{"formula": "CN₂Zr₃", "sg": "P6₃/mmc", "xc": "GGA-PBEsol", "formation energy [eV atom⁻¹]": -1.53}
{"formula": "MoNiSb₂", "sg": "P6₃/mmc", "xc": "BEEF-vdW", "atomic volume [Å^3/atom]": 19.2}
{"formula": "BaNb₅O₈", "sg": "P4/m", "case": "ε_biax = -0.75% in the (001) plane", "xc": "PBEsol+DMFT", "largest local d moment surviving at long times in the paramagnet [μB]": 0.038, "instantaneous d-shell moment (maximum over sites) [μB]": 1.540, "quasiparticle mass renormalization": 1.101}
{"formula": "AuPd₂Pt", "sg": "P4/mmm", "xc": "LDA", "atomic volume [Å^3/atom]": 14.9}
{"formula": "CdGa₂", "sg": "I4/mmm", "xc": "SevenNet-l3i5 (machine-learned potential)", "atomic volume [Å^3/atom]": 20.7}
{"formula": "C₆Cl₄S₄", "sg": "P2₁/c", "xc": "PET-MAD-S 1.6+D3(BJ) (machine-learned potential)", "formation energy [eV atom⁻¹]": 0.09}
{"formula": "C₂N₄O₄Se₃", "sg": "C2/c", "xc": "HSE06+D3(BJ)", "m_e* [m0]": 2.00}
{"formula": "O₃Sc₄", "sg": "I4/mmm", "case": "with the lattice vectors of Y₄O₃", "xc": "WC", "calculated electronic band gap [eV]": 0.00}
{"formula": "Ti2Cr2CN3", "sg": "Cmm2", "case": "+1.5% uniaxial strain along [001], other dimensions held", "xc": "PBEsol+DMFT", "largest local d moment surviving at long times in the paramagnet [μB]": 2.545, "instantaneous d-shell moment (maximum over sites) [μB]": 2.899}
{"formula": "CaNbO₆Sr₂", "sg": "C2/m", "xc": "MACE-MPA-0 (machine-learned potential)", "remark": "without LO-TO splitting", "ω_max(Γ) [1/cm]": 684}
{"formula": "LuMn₂Sn₂", "sg": "I4/mmm", "case": "ε_biax = -3% in the (100) plane", "xc": "PBEsol+DMFT", "remark": "not the ground state", "largest local d moment surviving at long times in the paramagnet [μB]": 2.988, "instantaneous d-shell moment (maximum over sites) [μB]": 3.268}
{"formula": "C₂H₄N₂Se₂", "sg": "P2₁/c", "xc": "HSE06+D3", "density ρ [g/cm3]": 2.557, "average distance from each atom to its closest neighbor [Å]": 1.205, "lattice constant a [Å]": 4.173, "b lattice parameter [Å]": 8.346, "c-axis lattice parameter [Å]": 8.372, "lattice parameter β (conventional cell) [deg]": 107.6}